- gaseous RuH(CH3)(tmm)(CO)2, tmm: trimethylenemethane: PBE0-D3(BJ)//ωB97X-D3(BJ) (remark: a species has a lower, rearranged form) singlet–triplet gap (E_T − E_S) 12.7 kJ/mol